DFT results

crystal; symmetry; system; theory; theoretical smallest direct gap [eV]
La2ScGaO6; P-6m2, #187; -; HSE06 hybrid DFT; 4.695
HfNiSi; F-43m, #216; at 4 GPa; DFT (PBEsol); 1.095